First-principles data

At the HSE06+rVV10 on r2SCAN+rVV10 geometries level, Pb adatom on a free-standing 1H-MoS2 monolayer with two neighbouring V_S2 column vacancies, top and bottom S missing in each (where it lands, in a periodic sheet of 77 atoms) shows a HOMO level, with the atom-side vacuum level as zero of -5.91 eV and a lowest unoccupied level relative to vacuum on the atom side of -4.89 eV.
According to r2SCAN+rVV10//rev-vdW-DF2, the reaction H2* + Cl* → HCl* + H* on Si-terminated NiSi2(111) precovered with 9.5 Cl per nm² (1.15 nm² cell) (remark: the same calculation in rev-vdW-DF2 missed its lab check on clean surfaces' barriers; the barrier may be too high, as the path starts above the reactants' lowest state; the surface itself rearranges; the layer rearranges into a higher form than its reference, and a lower one may exist; DFT didn't follow the whole path) has a difference in gas-referenced transition-state energy between the covered and clean surfaces (covered − clean) of 1.89 eV.
At the r2SCAN meta-GGA level, a •In≡As2O dangling bond with an added H, near the Al2O3/InAs(001) interface with In termination (0.5 Å into the InAs from interface 2, the lower cation-terminated (001) face of InAs against Al2O3) (remark: one site in one model; shallow levels aren't counted; a lower structure may be missing) shows a stable charge from the valence band maximum to the conduction band minimum of InAs of 0.00 e.
At the r2SCAN meta-GGA level, AlTi2C (P63/mmc) (MAX-phase structure, in tension along [0001], other stresses relaxed) shows an interatomic distance of the most elongated Ti-Al neighbor pair at 12.5% strain in tension of 3.166 Å, an interatomic distance of the most elongated Ti-Al neighbor pair at 15% strain in tension of 3.226 Å, an interatomic distance of the most elongated Ti-Al neighbor pair at 17.5% strain in tension of 3.293 Å, an interatomic distance of the most elongated Ti-Al neighbor pair at 20% strain in tension of 3.361 Å, an interatomic distance of the most elongated Ti-Al neighbor pair at 22.5% strain in tension of 3.432 Å and an interatomic distance of the most elongated Ti-Al neighbor pair at 25% strain in tension of 3.506 Å.
According to LAK on r2SCAN geometries, an O atom (bonded to 1 In, 2 Ga and 1 Zn; 2.94 Å from the defect) at interstitial H (charge +1; as a hydroxyl; nearest metals In at 2.6 Å, Ga at 2.6 Å, In at 2.7 Å, In at 3.1 Å and In at 3.2 Å) in a-In–Ga–Zn–O with cation ratio In:Ga:Zn = 2:1:3 (remark: such values missed their lab check; a learned potential made the glass; includes a lasting rearrangement of the glass) has an oxygen-17 quadrupolar coupling C_Q of 3.11 MHz.
According to r2SCAN+rVV10, a surface N atom (bonded to 5 Ti, and to Al of the adsorbate; level with the adsorbate-free surface's top heavy atom) beside the adsorbed product of the step AlEt3 → AlEt2* + Et* on pristine TiN (100) facet (coverage 0.86 per nm²) (remark: the product may have lower forms) has a shortest N–Ti bond length of 2.11 Å, a maximum N–Ti bond length of 2.24 Å and an interatomic distance of the N-Al bond (substrate to adsorbate) of 1.92 Å.
At the rev-vdW-DF2 level, an ordered monolayer of the amine C6H7N (R-NH2 → RNH2*, R = phenyl) on clean tetragonal W2N(001) with the β-Mo2N structure (3.64 molecules per nm², 2 per cell) (remark: a ring has leant over, and binds through its carbons) shows an average number of bonds formed with the substrate of 4.5 per molecule, an average C–W bond length (molecule–surface) of 2.37 Å and an average N–W bond length (molecule–surface) of 2.33 Å.
At the HSE06 hybrid DFT level, Cl on C's site in 4H-SiC (P63mc) (4H polytype, hexagonal (h) C site, charge -1) (remark: from a small supercell, whose images affect the defect strongly) shows an on-site IFC of Cl (softest axis) of 7.2 eV/Å², an intermediate principal on-site spring constant k_mid of chlorine of 12.3 eV/Å² and a maximum principal value of the onsite force-constant tensor Φ_ii of the chlorine atom of 13.3 eV/Å².
At the DFT (PBEsol) level, the band of the Si-N stretch of NH2 bonded to Si (2 modes per cell) at the reacting site after the step N-H* + SiMe3(NMe2) → N-SiMe3* + HNMe2 on Si(100)-(2×1), with one NH2 and one H on each dimer, and every NH2 on the same side of the row (1.2 nm² cell) (remark: the product may have lower forms) shows an avg. bond length (stretching bonds) of 1.762 Å.
At the rev-vdW-DF2//r2SCAN+rVV10 level, the removal of one surface atom as GaO(g) on O-adsorbed GaAs(110) (θ = 8.9 O/nm², initially adsorbate-free surface) (1.35 nm² cell) (remark: not checked against measurements; a rebuilt layer, which a real surface needn't reach; an upper bound) shows a removal energy of the most easily removed site found, with surface species providing any ligands of 5.38 eV.
According to r2SCAN+rVV10, a C atom (bonded to 3 H and N; C-N 1.45 Å) of intact adsorbed Zr(NEtMe)4 on hydroxylated m-ZrO2(-111) slab with 4.5 bridge-bonded OH per nm² of surface (coverage 0.75 per nm²) (remark: a bond of the surface opens) has a C–H bond length of 1.10 Å and a perpendicular height above the outermost heavy atom of the adsorbate-free substrate of 3.9 Å.
According to RPBE//r2SCAN+rVV10, the ligand transfer Cl* + Ga(CH3)3 → CH3* + GaCl(CH3)2, which hands CH3 to a top Mg atom (originally bonded to 5 Cl) on (10-14) facet of MgCl2 (1.56 nm² cell) (remark: not checked against measurements) has an adsorption energy before reaction (negative if bound) of 0.25 eV and a reaction energy at infinite separation of both reactants and products of 1.07 eV.
According to r2SCAN+rVV10 on rescaled r2SCAN geometries, F trapped at a vacancy of Ti in TiC (Fm-3m) (F next to 5 Ti and 2 C, host C displaced off the lattice sites, including the vacancy's formation, F taken from F2 gas, removed Ti referred to the pure element) (remark: not checked against measurements) has a dissolution energy neglecting zero-point vibrations of 1.76 eV and a zero-point-corrected dissolution energy (zero-point term from r²SCAN) of 1.79 eV.
According to r2SCAN+rVV10 on rev-vdW-DF2 geometries, an ordered monolayer of the phosphonic acid C18H39O3P (R-PO(OH)2 → RPO3H* + H*, R = octadecyl, H* on a surface anion) on bare tetragonal SrTiO3(001), SrO-ended (4.95 molecules per nm², 3 per cell) (remark: this kind of calculation missed its lab check; such changes were mostly too negative) has a ΔWF upon coating (vacuum-level offset, band bending not included) of 2.03 eV.
At the HSE06 on r2SCAN geometries level, an O atom (bonded to 4 In; 2.56 Å from the defect) at an O vacancy holding one H (charge -1; as H on metal; the missing O was bonded to 4 In; nearest metals In at 2.0 Å, In at 2.0 Å, In at 2.5 Å, In at 2.5 Å and Zn at 3.4 Å) in a-In–Ga–Zn–O with cation ratio In:Ga:Zn = 10:1:1 (remark: such values missed their lab check; a learned potential made the glass; it may ionize in a larger cell; metals trap two of the electrons, and in HSE06 such forms are almost never as stable as charge +1) shows an oxygen-17 quadrupolar coupling C_Q of -2.14 MHz.
At the harmonic transition-state theory on optB88-vdW//rev-vdW-DF2 level, the elementary step cyclo[C(CH3)(SiH2)CHCHCHCH]* → cyclo[C(CH3)(SiH)CHCHCHCH]* + H* on ZrSi2(021) with Si termination (lattice setting c < a < b) (remark: the same calculation in rev-vdW-DF2 missed its lab check on barriers; the barrier may be too low, as DFT didn't follow the whole path) shows a log10 of the forward rate constant in s⁻¹ at 200 °C of 9.0, a log10 of the forward rate constant in s⁻¹ at 300 °C of 10.0, a log10 of the forward rate constant in s⁻¹ at 400 °C of 10.7 and a log10 of the site-normalized backward rate constant in s⁻¹ at unit coverages, 300 °C of 8.4.
At the harmonic transition-state theory on rev-vdW-DF2 level, the reaction Al(C2H5)(EtCp)* → Al(C2H5)* + (EtCp)* on Al-terminated Ni2Al3(10-11) (remark: this method missed its lab check on barriers; the saddle has no imaginary mode on a rigid slab; the barrier may be too low, as DFT didn't follow the whole path) shows a log10 of the site-normalized backward rate constant in s⁻¹ at unit coverages, 300 °C of 6.8.
According to ωB97X-D3(BJ), the reactant-side complex (gas-phase ligand exchange, SiH3I + AlH3 → SiH4 + AlH2I) (singlet) has an Al–I distance (bond formed in the reaction) of 2.82 Å and a Mayer bond order of the new Al–I bond made by the reaction of 0.36.
According to HSE06 hybrid DFT, an O vacancy with added 2 F near the interface of SiO2 on the polar faces of 4H-SiC (model 3) (0.8 Å into the amorphous SiO2 from interface 1, the Si face, (0001), of 4H-SiC against SiO2) (remark: one site in one model; not checked against measurements) has a total binding energy with respect to 2 isolated F atoms (positive = stable), with the charge state held at 0 of 9.81 eV, a binding energy (positive if bound) relative to 2 free F atoms (Fermi level at the VBM of 4H-SiC) of 9.81 eV, a binding energy (positive if bound) relative to 2 free F atoms (Fermi level at mid-gap of 4H-SiC) of 9.81 eV and a binding energy (positive if bound) relative to 2 free F atoms (Fermi level at the CBM of 4H-SiC) of 9.81 eV.
According to DD-r2SCAN, Be on Al's site next to Zn on Al's site in wurtzite AlN (P63mc) (in its lowest form at each charge) (remark: not checked against measurements) has a lowest principal value of the elastic dipole tensor for q = -1, E_F = E_VBM (positive = expansive) of -7.3 eV, an elastic dipole P_mid (intermediate eigenvalue, positive for outward expansion of the crystal), charge -1, E_F = VBM of 4.7 eV and a maximum principal elastic dipole, charge -1, E_F − E_VBM = 0 (positive for expansion) of 5.1 eV.
At the HSE06 on r2SCAN geometries level, wurtzite-structure CdS (P6₃mc) with an I concentration of 1.2×10²¹ cm⁻³, i.e. 6.25% of the S replaced (periodic array of neutral dopants, at the undoped r2SCAN+rVV10 lattice, no spin-orbit coupling) (remark: this method missed its lab check) shows a computed doping-induced band gap change between the host-like band edges of -0.144 eV.
At the transition-state theory on r2SCAN+rVV10 level, a single Cu adatom at an A-type step on Cu(111) with 50% Sn in the edge row, at every other site (remark: this method missed its lab check on barriers; the adatom is metastable, as it's lower once it enters or rearranges the surface; the added element's arrangement is assumed; the prefactor is assumed, and may be tenfold off) shows a k_ex,down per path (T = 25 °C) of 5.3e+09 s⁻¹, a k_ex,down per path (T = 100 °C) of 1.9e+10 s⁻¹ and a k_ex,down per path (T = 250 °C) of 8.4e+10 s⁻¹.
According to HSE06 hybrid DFT, a vacancy–Lu defect pair (VO–LuHf) in baddeleyite-type hafnia (charge 0, spin 1/2, on the O site with 3 Hf at a mean 2.08 Å, about C1 symmetry, nucleus: Hf with 6 O at 2.04 to 2.23 Å, 3.44 Å from the atom with the most spin) (remark: hardly checked against measurements for such a metal; the orbital term is left out, and may be large; the isotropic part lacks core polarization) has a ¹⁷⁷Hf isotropic hyperfine parameter a_iso of 82.2 MHz and a ¹⁷⁷Hf anisotropic hyperfine parameter b (A∥ = a + 2b) of 10.0 MHz.
At the DD-PBE0 on r2SCAN geometries level, Ag interstitial in a-GeSe2 (charge +1, Fermi level at mid-gap, mean over cells' lowest sites) (remark: not checked against measurements; a learned potential made the glass; the guest binds to a flaw of the glass in some cells; the glass settled further in some cells) shows a solution energy referenced to the isolated Ag atom of -2.30 eV.